First-principles data

r2SCAN+U predicts that FeReO5 in C2/c has an average volume per atom of 15.8 Å³ per atom.